Calculated properties

crystal	method	remark	result
glassy Ge33S30Se29Si8	r2SCAN+rVV10	a learned potential made the glass	vibrational specific heat (harmonic, T = 100 K) 0.248 kJ/(kg K); vibrational specific heat (harmonic, T = 150 K) 0.312 kJ/(kg K); vibrational specific heat (harmonic, T = 200 K) 0.349 kJ/(kg K); vibrational specific heat (harmonic, T = 250 K) 0.371 kJ/(kg K); vibrational specific heat (harmonic, T = 300 K) 0.385 kJ/(kg K); vibrational specific heat (harmonic, T = 400 K) 0.401 kJ/(kg K)
glassy Si0.87Mg0.13O0.61N0.84	r2SCAN+rVV10	a learned potential made the glass	vibrational specific heat (harmonic, T = 100 K) 0.204 kJ/(kg K); vibrational specific heat (harmonic, T = 150 K) 0.361 kJ/(kg K); vibrational specific heat (harmonic, T = 200 K) 0.501 kJ/(kg K); vibrational specific heat (harmonic, T = 250 K) 0.621 kJ/(kg K); vibrational specific heat (harmonic, T = 300 K) 0.722 kJ/(kg K); vibrational specific heat (harmonic, T = 400 K) 0.873 kJ/(kg K)
melt-quenched amorphous Fe66Co20Y14	r²SCAN	a learned potential made the glass	vibrational specific heat (harmonic, T = 100 K) 0.239 kJ/(kg K); vibrational specific heat (harmonic, T = 150 K) 0.313 kJ/(kg K); vibrational specific heat (harmonic, T = 200 K) 0.349 kJ/(kg K); vibrational specific heat (harmonic, T = 250 K) 0.369 kJ/(kg K); vibrational specific heat (harmonic, T = 300 K) 0.380 kJ/(kg K); vibrational specific heat (harmonic, T = 400 K) 0.392 kJ/(kg K)
amorphous Zr37La31Al25Si7 oxide	r2SCAN+rVV10	a learned potential made the glass	vibrational specific heat (harmonic, T = 100 K) 0.184 kJ/(kg K); vibrational specific heat (harmonic, T = 150 K) 0.278 kJ/(kg K); vibrational specific heat (harmonic, T = 200 K) 0.352 kJ/(kg K); vibrational specific heat (harmonic, T = 250 K) 0.407 kJ/(kg K); vibrational specific heat (harmonic, T = 300 K) 0.448 kJ/(kg K); vibrational specific heat (harmonic, T = 400 K) 0.501 kJ/(kg K)
melt-quenched amorphous W68Al14B12Zr6	r²SCAN	a learned potential made the glass	vibrational specific heat (harmonic, T = 500 K) 0.176 kJ/(kg K); vibrational specific heat (harmonic, T = 600 K) 0.178 kJ/(kg K)
amorphous Sb24Ge8S68	r2SCAN+rVV10	a learned potential made the glass	vibrational specific heat (harmonic, T = 100 K) 0.251 kJ/(kg K); vibrational specific heat (harmonic, T = 150 K) 0.319 kJ/(kg K); vibrational specific heat (harmonic, T = 200 K) 0.359 kJ/(kg K); vibrational specific heat (harmonic, T = 250 K) 0.383 kJ/(kg K); vibrational specific heat (harmonic, T = 300 K) 0.398 kJ/(kg K); vibrational specific heat (harmonic, T = 400 K) 0.415 kJ/(kg K)
glassy Si0.28Sr0.26Al0.23Zr0.23O0.75N0.59	r2SCAN+rVV10	a learned potential made the glass	vibrational specific heat (harmonic, T = 100 K) 0.203 kJ/(kg K); vibrational specific heat (harmonic, T = 150 K) 0.308 kJ/(kg K); vibrational specific heat (harmonic, T = 200 K) 0.393 kJ/(kg K); vibrational specific heat (harmonic, T = 250 K) 0.462 kJ/(kg K); vibrational specific heat (harmonic, T = 300 K) 0.516 kJ/(kg K); vibrational specific heat (harmonic, T = 400 K) 0.590 kJ/(kg K)
glassy H31N39Si30 (2.412 g/cc)	r2SCAN+rVV10	a learned potential made the glass	vibrational specific heat (harmonic, T = 500 K) 1.19 kJ/(kg K); vibrational specific heat (harmonic, T = 600 K) 1.29 kJ/(kg K)
amorphous La43Ga37Nb20 oxide	r2SCAN+rVV10	a learned potential made the glass	vibrational specific heat (harmonic, T = 100 K) 0.187 kJ/(kg K); vibrational specific heat (harmonic, T = 150 K) 0.268 kJ/(kg K); vibrational specific heat (harmonic, T = 200 K) 0.327 kJ/(kg K); vibrational specific heat (harmonic, T = 250 K) 0.371 kJ/(kg K); vibrational specific heat (harmonic, T = 300 K) 0.402 kJ/(kg K); vibrational specific heat (harmonic, T = 400 K) 0.442 kJ/(kg K)
glassy H23N35Si42 (2.465 g/cc)	r2SCAN+rVV10	a learned potential made the glass	vibrational specific heat (harmonic, T = 100 K) 0.215 kJ/(kg K); vibrational specific heat (harmonic, T = 150 K) 0.379 kJ/(kg K); vibrational specific heat (harmonic, T = 200 K) 0.531 kJ/(kg K); vibrational specific heat (harmonic, T = 250 K) 0.666 kJ/(kg K); vibrational specific heat (harmonic, T = 300 K) 0.780 kJ/(kg K); vibrational specific heat (harmonic, T = 400 K) 0.954 kJ/(kg K)
melt-quenched amorphous Fe73B14Si13	r²SCAN	a learned potential made the glass	vibrational specific heat (harmonic, T = 500 K) 0.512 kJ/(kg K); vibrational specific heat (harmonic, T = 600 K) 0.521 kJ/(kg K)
melt-quenched amorphous W45B32Ta23	r²SCAN	a learned potential made the glass	vibrational specific heat (harmonic, T = 500 K) 0.181 kJ/(kg K); vibrational specific heat (harmonic, T = 600 K) 0.185 kJ/(kg K)